hafnium chromium niobium carbide HfCrNb2C4 in C2/m | DFT-r2SCAN (remark: doubtful: it includes the strain energy of another functional's geometry) | ΔE_f -0.59 eV/atom